CdZnO2 (space group #33), (100) surface plane, 8.8 Å slab / HISS / E_vac − E_CBM: 4.14 eV
CoAg (space group #156), (11-20) surface plane, 5.4 Å slab / EAM (force field) / specific surface energy: 1.34 J m-2
Ag10In3SnSb2 (space group #6), neutral silver vacancy (site 1 of 10), simulation box of 32 atoms / r²SCAN+D3(BJ)-ATM / DOS near EF (about ±0.4 eV): 0.311 states/eV per atom
In4AlP4As (space group Imm2) / DD-r²SCANH / theoretical largest energy gap near the Fermi level: 1.692 eV / theoretical E_LUMO − E_HOMO: 1.692 eV